Computed values

HSE06 hybrid DFT run on monoclinic Ni2W (C2/m) finished: elastic Debye temperature = 394.4 K
RS-DDH run on rhombohedral ZnK2Rb2P2 (R-3m), +3.6% uniaxial strain along [1-100], other dimensions held finished: theoretical band gap = 1.80 eV
r2SCAN meta-GGA run on monoclinic YScSe3 (P2_1/m), on the lattice of ScBiSe3 finished: bulk modulus = 33 GPa
PET-OMAD-S (machine-learned potential) run on tetragonal Sn2IrRhBa (I-4m2), +1.2% biaxial strain in the (100) plane finished: volume = 23.6 Å³ per atom
r2SCAN meta-GGA run on B1 CdTe, +0.75% biaxial strain in the (110) plane finished: density of states within about 0.2 eV of the Fermi level = 0.417 states/eV per atom, mean Fermi velocity = 5.012 10⁵ m/s, energy relative to the unstrained cell = 0.605 meV/atom, mean in-plane stress, positive in tension = 0.626 GPa
DFT (PBEsol) run on hexagonal AlAgO2 (P6_3/mmc), +2.4% biaxial strain in the (11-20) plane finished: onset of strong absorption (10 per μm) = 2.872 eV, reflectance at 589 nm = 22.12 %, refractive index at 589 nm = 2.776, extinction coefficient at 589 nm = 0.000, refractive index at 193 nm = 0.965, extinction coefficient at 193 nm = 0.697
DFT (PBEsol) run on SrCd3Au4 (P3m1) finished: density of states within about 0.2 eV of the Fermi level = 0.373 states/eV per atom
HSE06 hybrid DFT run on tetragonal AlNaMg2Se4 (I-42m) (remark: doubtful) finished: hole mass (harmonic mean over directions) = 1.560 m_e
optB88-vdW run on tetragonal MoHgBa2O6 (I4/m) finished: theoretical smallest direct gap = 2.067 eV
optB86b-vdW run on orthorhombic NiTiSi2 (Pmn2_1) (remark: doubtful: it includes the strain energy of another functional's geometry) finished: formation energy = -0.54 eV per atom
PBEsol+DMFT run on triclinic NbTa3O6 (P-1), -2.4% uniaxial strain along [100] finished: theoretical band gap = 0.62 eV
r2SCAN meta-GGA run on triclinic NbTa3O10 (P1), -3% uniaxial strain along [100] finished: longest distance from O to its first shell of neighbours = 2.195 Å, mean transverse strain = 0.847 %